isolated slab with 4 metal-atom layers built from bulk ferroelectric Pca21 Hf$_{0.5}$Zr$_{0.5}$O$_{2}$ in the (100) orientation, 2 H$_{2}$O adsorbed for every 26 Å² of each face, alternately stacked Hf and Zr planes, polar direction parallel to c
functional: r2SCAN+rVV10
remark: not checked against measurements
mean bond length ⟨d⟩ between H$_{2}$O and its 1 cation neighbour on the face with negative bound charge: 2.34 Å
⟨q$_{Bader}$⟩ for H$_{2}$O coordinated by 1 cation on the negative polar face: 0.01 e

a Si vacancy with added H near the interface of SiO2 on Si(001) (model 3), 3.4 Å into the Si from interface 1
functional: HSE06 hybrid DFT
remark: one site in one model; a nearby site is lower; a lower state of another sort isn't counted; includes a wider rearrangement of the stack; not checked against measurements
energy of the passivation reaction with respect to free H$_{2}$ molecules, for a Fermi level at the center of the Si bandgap (negative values exothermic): -0.43 eV

a free-standing (001) film of 4 cation layers cut from monoclinic (P21/c) ZrO2, in-plane lattice relaxed, with areas as cut, bare
functional: one-shot HSE06 on r2SCAN+rVV10 orbitals and geometries
remark: not checked against measurements; the film left that phase as it relaxed, and what it became depends on the search
surface excess energy per unit area relative to the parent crystal, averaged over both sides: 0.875 J m⁻²
ΔE vs. bulk monoclinic (P21/c): 366.6 meV per cation

adsorbate-free Cu$_{2}$O(111), ordered monolayer of the sulfonic acid C4H10O3S (R-SO3H → RSO3* + H*, R = butyl, H* on a surface anion), coverage 3.23 molecules nm⁻², 1 per surface cell
functional: rev-vdW-DF2
remark: not checked against measurements; a non-stoichiometric surface may be more stable; includes a rearrangement of the surface
reaction energy per molecule relative to the uncoated surface and gas-phase molecules (negative = favorable): -2.33 eV
area-normalized reaction energy with respect to the uncoated substrate and the vapor (negative values favorable): -7.5 eV/nm²

(0001)-oriented β-Si$_{3}$N$_{4}$ with 6.0 NH$_{2}$ and 6.0 NH surface species per nm², band of the symmetric N-H stretch of weakly hydrogen-bonded NH2 bonded to Si (2 modes per cell) at the reacting site after the step N-MoF5* + N2H4 → N-MoF4(NHNH2)* + HF (earlier: MoF6 binds at N-H and loses F as HF; one surface proton had also moved), lateral cell size 1.5 nm²
functional: r2SCAN+rVV10
remark: such values missed their lab check in r2SCAN+rVV10; the product may have lower forms; rough for a hydrogen-bonded group
anharmonicity-corrected wavenumber (Morse model): 3342 1/cm

pseudomorphic Rh/Cu(100)
functional: rev-vdW-DF2
remark: the same calculation in r2SCAN+rVV10 missed its lab check on wetting
differential formation energy per atom of monolayer 3 (reference: unstrained bulk metal): 0.08 eV

gaseous SH, name: sulfanyl radical
functional: r2SCAN-D4//ωB97X-D3(BJ)
remark: this method's mean absolute error is over its lab check's limit
adiabatic EA: 2.21 eV

bare Cu(111), TiBr4 adsorbed, 0.88 nm² cell
functional: rev-vdW-DF2//r2SCAN+rVV10
remark: this method missed its lab check on desorption
energy of molecular adsorption, with negative values meaning bound: -1.31 eV

ferroelectric LN [R3c], arsenic incorporated on the niobium sublattice ($\mathrm{As_{Nb}}$)
functional: r2SCAN meta-GGA
As–O nearest-neighbour bond length for charge +4: 1.67 Å
magnitude of the As displacement from its lattice site for defect charge +4: 0.97 Å
As–O nearest-neighbour bond length for charge 0: 1.79 Å
magnitude of the As displacement from its lattice site for defect charge 0: 0.05 Å
As–O nearest-neighbour bond length for charge -2: 1.86 Å
magnitude of the As displacement from its lattice site for defect charge -2: 0.14 Å

gas-phase reaction SiMe2(NMe2)2 → SiMe(NMe2)2 + Me
functional: a collision-limit estimate on PBE0-D3(BJ)
remark: not checked against measurements
upper bound on log10(k∞/s⁻¹) at 200 °C: -21.7
upper bound on log10(k∞/s⁻¹) at 300 °C: -14.6
upper bound on log10(k∞/s⁻¹) at 400 °C: -9.6

V_OH defect (one H inside an O vacancy) in a-In-Ga-Zn-O with In:Ga:Zn = 2:3:1, site-averaged value
functional: HSE06 (relaxed in HSE06)
remark: a learned potential made the glass; not checked against measurements; the RPA puts such levels lower in energy; some of its traps are shallow in r2SCAN, and may ionise in a larger cell
transition level (+/-) below E$_{c}$: -0.55 eV
E$_{CBM}$ − ε(+1/-1), with any energy-lowering hop made in each charge state: -0.63 eV

methylated a-SiO$_{2}$ representing SiOCH, with surface densities of 2.8 nm⁻² for Si-CH$_{3}$ and 1.4 nm⁻² for OH, acetic acid adsorbed, lateral cell area: 1.45 nm²
functional: r2SCAN+rVV10
remark: a lower, reacted state exists; one patch of a glass that a learned potential made; the slab may have a lower form
supercell dipole moment change due to adsorption, positive when the positive end points to the vacuum: 0.00 e Å
zero-point vibrational energy correction to E$_{ads}$: 0.05 eV
harmonic adsorption entropy at 250 °C and 1 bar: -169 J/(mol K)

gas-phase electron-impact dissociative ionization BCl$_{3}$(PH$_{3}$) + e⁻ → Cl⁺ + BCl$_{2}$(PH$_{3}$) + 2e⁻
functional: PBE0-D3(BJ)//ωB97X-D3(BJ)
remark: not checked against measurements
thermochemical threshold at 0 K: 17.30 eV

iridium [Fm$\bar{3}$m], unsupported Ø 0.65 nm nanowire with [100] axial orientation, made, 9 atoms per period
functional: r2SCAN meta-GGA
remark: this method missed its lab check on elements' work functions; magnetic here, unlike the bulk, perhaps spuriously
work function: 4.74 eV

Pca2_1 ZrO$_{2}$:Si with 3.12% Si on the cation sublattice and 1.56% uncompensated O vacancies on the O sublattice, cell and ions relaxed to zero stress, single Zr$_{31}$SiO$_{63}$ SQS cell, single-domain state, 1 along the long axis, 3 along P measured from the fluorite phase
functional: DFT-LDA
remark: not checked against measurements
piezoelectric charge constant d33: -4.6 pm/V
piezoelectric charge constant d31: -0.3 pm/V
piezoelectric charge constant d32: -2.2 pm/V
piezoelectric charge constant d15: -2.0 pm/V
piezoelectric charge constant d24: 10.7 pm/V
d33,f piezo coefficient of a clamped thin film (c-axis direction): -5.48 pm/V

Ge-for-Ta substitution in amorphous Ru$_{50}$Ta$_{50}$, sample mean, one value per site
functional: PBEsol on r2SCAN geometries
remark: not checked against measurements; a learned potential made the glass; only 2 sites gave a value; sites were chosen for an easy hop of the host's atom
energy barrier for hopping into an adjacent Ta vacancy: 0.41 eV

a-InGaZnO (In:Ga:Zn = 2:2:1), Zn atom (bonded to 5 O; 2.91 Å from the defect) at interstitial H (charge -1; as a hydroxyl; nearest metals Ga at 2.3 Å, Ga at 2.8 Å, In at 2.9 Å, Zn at 2.9 Å and In at 3.3 Å)
functional: HSE06 on r2SCAN geometries
remark: such values missed their lab check; a learned potential made the glass; metals trap two of the electrons, and in HSE06 such forms are almost never as stable as charge +1; includes a lasting rearrangement of the glass
QCC C_Q for Zn-67: -20.7 MHz

decomposition of adsorbed Al(C$_{2}$H$_{5}$)I$_{2}$ to adsorbed AlI$_{2}$ and adsorbed C$_{2}$H$_{5}$ on Al/Sc-terminated Al$_{3}$Sc(111)
functional: harmonic transition-state theory on rev-vdW-DF2
remark: this method missed its lab check on barriers
log10(k$_{1}$/s⁻¹), forward step, T = 200 °C: 0.8
log10(k$_{1}$/s⁻¹), forward step, T = 300 °C: 2.9
log10(k$_{1}$/s⁻¹), forward step, T = 400 °C: 4.3
log10 of the reverse rate constant in s⁻¹ at 300 °C, per site at unit coverages: 7.2
log10 of the reactive sticking probability at 300 °C: 0.0

threefold-coordinated N with a dangling bond (bonded to two Al and one Ga) near Si$_{3}$N$_{4}$/Al$_{0.25}$Ga$_{0.75}$N interfaces on polar Al$_{0.25}$Ga$_{0.75}$N faces, 0.8 Å into the Al0.25Ga0.75N from interface 2, the N face, (000-1), of Al0.25Ga0.75N against Si3N4, total charge 0, reaction: N-H + H′2 → N-H′ + HH′
functional: r2SCAN+rVV10
remark: one path at one site in one model; an end point may not be fully relaxed; more than one step, with one saddle converged; the path dips below its end; not checked against measurements
reverse barrier: 0.84 eV

Me2AlCl on bare GaAs(110), molecularly adsorbed at 0.74 per nm²
functional: rev-vdW-DF2//r2SCAN+rVV10
remark: the same calculation in r2SCAN+rVV10 missed its lab check; counts from the monomer, though the vapour can be largely dimers
adsorption energy, defined as E(adsorbate/surface) − E(surface) − E(free adsorbate): -1.35 eV

otherwise unpassivated Si(001)-2×1 surface, band of the bend of SiH bonded to three Si (2 modes per cell) at the reacting site before the step Cl* + H* → HCl(g) (at the two atoms of one dimer (Si-Cl and Si-H)), lateral cell size 2.4 nm²
functional: rev-vdW-DF2
intensity-weighted mean harmonic frequency: 593 1/cm

4H-SiC [P63mc], O on C's site next to P on C's site, in its lowest form at each charge
functional: DD-r2SCAN
remark: not checked against measurements
relaxation volume (charge state +1, electron reservoir at the VBM): 13.1 Å3
relaxation volume (charge state +1, electron reservoir at the CBM): 13.6 Å3
slope of defect formation energy vs. (001) biaxial tensile strain, charge state +1, Fermi level at VBM: -343 meV/%
strain sensitivity of the defect formation energy under [100] uniaxial tensile stress, signed minimum over orientations (q = +1, Fermi level at VBM): -227 meV/%
upper limit over orientations of the formation energy vs. tensile strain slope, uniaxial stress along [100], charge +1, Fermi energy at the valence band edge: 15 meV/%

amorphous Al$_{2}$O$_{3}$ surface with an OH density of 7.2 nm⁻², reaction O-H* + Ru(tmm)(CO)3 → O-Ru(CO)3(tmm·H)* (Ru(tmm)(CO)3 = tricarbonyl(trimethylenemethane)ruthenium) at a full inhibitor layer of aniline (bound by aniline + OH* → C6H6N* + H2O; 4.5 per nm²), less one molecule per cell,, 10 Pa gas pressure, 1.11 nm² cell
functional: transition-state theory on r2SCAN+rVV10
remark: not checked against measurements; a surface atom is drawn up, over an unknown barrier; from a constrained structure, not a true saddle; one patch of a glass that a learned potential made; the slab has a lower form; with estimated vibrations
log10 of the pre-exponential factor for the reaction from the adsorbed state in s⁻¹ at 250 °C: 12.0
common logarithm of the forward reaction rate coefficient (per second, from the adsorbed state) at 250 °C: -23.2

a-InGaZnO (In:Ga:Zn = 4:2:3), O atom (bonded to 3 In and 1 Ga; 2.77 Å from the defect) at an O vacancy holding two H (charge 0; as two H on metals; the missing O was bonded to 4 In; nearest metals In at 2.1 Å, In at 2.2 Å, In at 2.6 Å, In at 2.6 Å and In at 3.3 Å)
functional: LAK on r2SCAN geometries
remark: such values missed their lab check; a learned potential made the glass; the sign means little, as η is near 1
¹⁷O C_Q: -1.68 MHz